* Ag4 Nd3 Sn4 in Immm, #71: r2SCAN absorption of a small sphere in water (400 to 700 nm) 12 μm²/μm³, absorption of a small sphere in water (700 to 1350 nm) 4.9 μm²/μm³
* Al1 Ga1 Mg1 in Pnma, #62: r2SCAN absorption of a small sphere in water (400 to 700 nm) 6.0 μm²/μm³, absorption of a small sphere in water (700 to 1350 nm) 3.2 μm²/μm³
* Mo1 Nb4 Si3 in I4/mcm, #140: r2SCAN absorption of a small sphere in water (400 to 700 nm) 12 μm²/μm³, absorption of a small sphere in water (700 to 1350 nm) 3.7 μm²/μm³
* Ca2 Rh3 Ru1 Si4 in P-4m2, #115: r2SCAN absorption of a small sphere in water (400 to 700 nm) 19 μm²/μm³, absorption of a small sphere in water (700 to 1350 nm) 7.6 μm²/μm³
* Nb3WMo in C2/m: r2SCAN absorption of a small sphere in water (400 to 700 nm) 11 μm²/μm³, absorption of a small sphere in water (700 to 1350 nm) 4.1 μm²/μm³
* La2ScIn in P4/mmm: r2SCAN absorption of a small sphere in water (400 to 700 nm) 18 μm²/μm³, absorption of a small sphere in water (700 to 1350 nm) 3.9 μm²/μm³
* La3Au8Al3 in C2/m: r2SCAN absorption of a small sphere in water (400 to 700 nm) 22 μm²/μm³, absorption of a small sphere in water (700 to 1350 nm) 5.2 μm²/μm³
* Au3 Ge4 Mg1 Sr2 in P-4m2, #115: r2SCAN absorption of a small sphere in water (400 to 700 nm) 21 μm²/μm³, absorption of a small sphere in water (700 to 1350 nm) 7.4 μm²/μm³
* Sr5YIn6 in Immm: r2SCAN absorption of a small sphere in water (400 to 700 nm) 23 μm²/μm³, absorption of a small sphere in water (700 to 1350 nm) 6.3 μm²/μm³
* Ir1 Rh1 Zr1 in P6_3/mmc, #194: r2SCAN absorption of a small sphere in water (400 to 700 nm) 9.2 μm²/μm³, absorption of a small sphere in water (700 to 1350 nm) 4.7 μm²/μm³
* Ho1 Mn2 in Fd-3m, #227: r2SCAN absorption of a small sphere in water (400 to 700 nm) 19 μm²/μm³, absorption of a small sphere in water (700 to 1350 nm) 4.9 μm²/μm³
* Ba2 Ga3 In1 Mg4 in P-4m2, #115: r2SCAN absorption of a small sphere in water (400 to 700 nm) 17 μm²/μm³, absorption of a small sphere in water (700 to 1350 nm) 9.1 μm²/μm³
* BaIrAuSb2 in P4/nmm: r2SCAN+rVV10 absorption of a small sphere in water (400 to 700 nm) 21 μm²/μm³, absorption of a small sphere in water (700 to 1350 nm) 9.5 μm²/μm³
* PaCuSi in P63/mmc: r2SCAN absorption of a small sphere in water (400 to 700 nm) 16 μm²/μm³, absorption of a small sphere in water (700 to 1350 nm) 5.0 μm²/μm³
* C2 Hf4 S1 in R-3m, #166: r2SCAN absorption of a small sphere in water (400 to 700 nm) 17 μm²/μm³, absorption of a small sphere in water (700 to 1350 nm) 4.2 μm²/μm³
* Zr3IrGa5 in P-62m: r2SCAN absorption of a small sphere in water (400 to 700 nm) 9.8 μm²/μm³, absorption of a small sphere in water (700 to 1350 nm) 3.7 μm²/μm³
* Mg1 Rh4 Se8 in F-43m, #216: r2SCAN absorption of a small sphere in water (400 to 700 nm) 13 μm²/μm³, absorption of a small sphere in water (700 to 1350 nm) 4.4 μm²/μm³
* Fe1 O4 Pd1 in I4_1md, #109: r2SCAN+U absorption of a small sphere in water (400 to 700 nm) 14 μm²/μm³, absorption of a small sphere in water (700 to 1350 nm) 8.6 μm²/μm³
* Ca1 Co1 Ga2 Zn1 in P4/mmm, #123: r2SCAN absorption of a small sphere in water (400 to 700 nm) 10 μm²/μm³, absorption of a small sphere in water (700 to 1350 nm) 4.5 μm²/μm³
* Hf1 Mo2 in Fd-3m, #227: r2SCAN absorption of a small sphere in water (400 to 700 nm) 8.7 μm²/μm³, absorption of a small sphere in water (700 to 1350 nm) 2.7 μm²/μm³
* Mo4ZnAlC2 in P-6m2: r2SCAN absorption of a small sphere in water (400 to 700 nm) 13 μm²/μm³, absorption of a small sphere in water (700 to 1350 nm) 4.5 μm²/μm³
* Cu1 Ni1 Zr1 in I4mm, #107: r2SCAN absorption of a small sphere in water (400 to 700 nm) 8.7 μm²/μm³, absorption of a small sphere in water (700 to 1350 nm) 5.4 μm²/μm³
* N2 Sc1 Ti2 in Immm, #71: r2SCAN absorption of a small sphere in water (400 to 700 nm) 16 μm²/μm³, absorption of a small sphere in water (700 to 1350 nm) 7.6 μm²/μm³
* La3 Mg7 Sn4 in C2/m, #12: r2SCAN absorption of a small sphere in water (400 to 700 nm) 14 μm²/μm³, absorption of a small sphere in water (700 to 1350 nm) 4.7 μm²/μm³